Calculations on Mn replacing Si (MnSi) in beta-Si3N4 (charge 0, spin 3/2, about Cs symmetry, nucleus: N with 2 Si at 1.75 Å and 1 Mn at 1.80 Å, 1.8 Å from the atom with the most spin) with HSE06 yield a ¹⁴N A-tensor eigenvalue of smallest magnitude of -4.76 MHz, an intermediate-magnitude principal value of the ¹⁴N hyperfine tensor of -5.04 MHz, a principal ¹⁴N hyperfine coupling constant of largest magnitude of -8.20 MHz and a core-polarization contribution to the ¹⁴N isotropic hyperfine coupling constant of 0.71 MHz. With HSE06, we obtain for a N self-interstitial (N(i)) in w-AlN (charge 0, spin 1/2, about Cs symmetry, nucleus: N with 4 Al at 1.86 to 1.91 Å, 2.8 Å from the atom with the most spin, mean of 2 alike) a ¹⁴N A-tensor eigenvalue of smallest magnitude of 1.96 MHz, an intermediate-magnitude principal value of the ¹⁴N hyperfine tensor of 1.98 MHz, a principal ¹⁴N hyperfine coupling constant of largest magnitude of 4.82 MHz and a core-polarization contribution to the ¹⁴N isotropic hyperfine coupling constant of -0.75 MHz. With HSE06, we obtain for a nitrogen–gallium divacancy (VN–VGa) in α-GaN (charge -1, spin 1/2, about C1 symmetry, nucleus: N with 3 Ga at 1.92 to 1.93 Å, with the most spin) a ¹⁴N A-tensor eigenvalue of smallest magnitude of -1.34 MHz, an intermediate-magnitude principal value of the ¹⁴N hyperfine tensor of -1.40 MHz, a principal ¹⁴N hyperfine coupling constant of largest magnitude of 114 MHz and a core-polarization contribution to the ¹⁴N isotropic hyperfine coupling constant of -39.1 MHz. Calculations on the C-C pair (CN–CN) in sinoite (Si2N2O) (charge +1, spin 1/2, about C1 symmetry, nucleus: N with 3 Si at 1.70 to 1.73 Å, 2.91 Å from the atom with the most spin) with HSE06 (remark: this charge is never the stable one) yield a ¹⁴N A-tensor eigenvalue of smallest magnitude of -0.44 MHz, an intermediate-magnitude principal value of the ¹⁴N hyperfine tensor of -0.65 MHz, a principal ¹⁴N hyperfine coupling constant of largest magnitude of 3.06 MHz and a core-polarization contribution to the ¹⁴N isotropic hyperfine coupling constant of -1.11 MHz. Calculations on interstitial N (N(i)) in corundum (Al2O3) (charge +2, spin 1/2, about C1 symmetry, nucleus: N with 2 O at 1.33 to 1.37 Å and 1 Al at 1.92 Å, part of the defect and with the most spin) with HSE06 (remark: a lower, rearranged state exists) yield a ¹⁴N A-tensor eigenvalue of smallest magnitude of 7.77 MHz, an intermediate-magnitude principal value of the ¹⁴N hyperfine tensor of 9.86 MHz, a principal ¹⁴N hyperfine coupling constant of largest magnitude of 141 MHz and a core-polarization contribution to the ¹⁴N isotropic hyperfine coupling constant of -43.4 MHz. With HSE06, we obtain for the N-B pair (NO–BSi) in alpha-quartz SiO2 (space group P3221, #154) (charge +1, spin 1/2, about C1 symmetry, nucleus: N with 1 O at 1.33 Å, 1 B at 1.54 Å and 1 Si at 1.89 Å, part of the defect and with the most spin) a ¹⁴N A-tensor eigenvalue of smallest magnitude of -1.35 MHz, an intermediate-magnitude principal value of the ¹⁴N hyperfine tensor of -2.71 MHz, a principal ¹⁴N hyperfine coupling constant of largest magnitude of 109 MHz and a core-polarization contribution to the ¹⁴N isotropic hyperfine coupling constant of -37.0 MHz. With HSE06, we obtain for Sb on Si's site next to interstitial N in diamond cubic Si (space group Fd-3m) (charge +1, spin 1/2, about Cs symmetry, nucleus: N with 3 Si at 1.73 to 1.77 Å, part of the defect, 1.73 Å from the atom with the most spin) (remark: sensitive to the k-mesh; rough, as it's sensitive to the k-mesh) a ¹⁴N A-tensor eigenvalue of smallest magnitude of 3.05 MHz, an intermediate-magnitude principal value of the ¹⁴N hyperfine tensor of 3.24 MHz, a principal ¹⁴N hyperfine coupling constant of largest magnitude of 6.30 MHz and a core-polarization contribution to the ¹⁴N isotropic hyperfine coupling constant of -0.66 MHz.